Computed values

With HSE, we obtain for Ga on Si's site next to interstitial H in α-quartz SiO2 in P3221 (net spin 1 μB at charge +1 and 0 μB at charge 0) (remark: from an extrapolated curve; such values missed their lab check) a relaxation energy (charge +1, from the geometry of charge 0) of 0.99 eV and a Huang Rhys factor (charge +1, from the geometry of charge 0) of 22.
Calculations on Ru substituting for Hf in monoclinic HfO<sub>2</sub> (M<sub>tot</sub> = 3 μ_B at q = +1, M<sub>tot</sub> = 2 μ_B at q = 0) with HISS (remark: such values missed their lab check) yield a relaxation energy (charge +1, from the geometry of charge 0) of 0.86 eV, a Huang Rhys factor (charge +1, from the geometry of charge 0) of 17, an effective phonon energy (charge +1, along the +1/0 configuration coordinate) of 42 meV, a relaxation energy (charge 0, from the geometry of charge +1) of 0.91 eV, a Huang Rhys factor (charge 0, from the geometry of charge +1) of 18 and an effective phonon energy (charge 0, along the +1/0 configuration coordinate) of 43 meV.
Calculations on Au on Si's site next to In on Si's site in diamond cubic Si in Fd-3m (net spin 1 μB at charge -1 and 0 μB at charge -2) with r²SCAN (remark: one charge would lose its carrier to a band; such values missed their lab check) yield a relaxation energy (charge -1, from the geometry of charge -2) of 0.08 eV, a Huang Rhys factor (charge -1, from the geometry of charge -2) of 5.7, an effective phonon energy (charge -1, along the -1/-2 configuration coordinate) of 14 meV, a relaxation energy (charge -2, from the geometry of charge -1) of 0.11 eV, a Huang Rhys factor (charge -2, from the geometry of charge -1) of 7.7 and an effective phonon energy (charge -2, along the -1/-2 configuration coordinate) of 14 meV.
Calculations on Sb substituting for Si in beta-N<sub>4</sub>Si<sub>3</sub> (M<sub>tot</sub> = 0 μ_B at q = -1, M<sub>tot</sub> = 1 μ_B at q = -2) with HISS (remark: it has rearranged away from the named sites; such values missed their lab check) yield a relaxation energy (charge -1, from the geometry of charge -2) of 1.23 eV, a Huang Rhys factor (charge -1, from the geometry of charge -2) of 27, an effective phonon energy (charge -1, along the -1/-2 configuration coordinate) of 40 meV, a relaxation energy (charge -2, from the geometry of charge -1) of 1.06 eV, a Huang Rhys factor (charge -2, from the geometry of charge -1) of 30 and an effective phonon energy (charge -2, along the -1/-2 configuration coordinate) of 31 meV.
Calculations on Hg substituting for Ga in GaInO<sub>4</sub>Zn in P2/m (ordered cations, spin moment of 1 μB in the 0 charge state and 0 μB in the -1 charge state) with HSE (remark: such values missed their lab check) yield a relaxation energy (charge 0, from the geometry of charge -1) of 0.77 eV, a Huang Rhys factor (charge 0, from the geometry of charge -1) of 20, an effective phonon energy (charge 0, along the 0/-1 configuration coordinate) of 32 meV, a relaxation energy (charge -1, from the geometry of charge 0) of 0.84 eV, a Huang Rhys factor (charge -1, from the geometry of charge 0) of 23 and an effective phonon energy (charge -1, along the 0/-1 configuration coordinate) of 30 meV.
Calculations on interstitial B in 4H-CSi (total spin moment of 0 μB in the +3 charge state and 1 μB in the +2 charge state, with a metastable structure in the +3 charge state) with HSE (remark: such values missed their lab check) yield a relaxation energy (charge +3, from the geometry of charge +2) of 0.52 eV, a Huang Rhys factor (charge +3, from the geometry of charge +2) of 6.5, an effective phonon energy (charge +3, along the +3/+2 configuration coordinate) of 75 meV, a relaxation energy (charge +2, from the geometry of charge +3) of 0.48 eV, a Huang Rhys factor (charge +2, from the geometry of charge +3) of 6.1 and an effective phonon energy (charge +2, along the +3/+2 configuration coordinate) of 73 meV.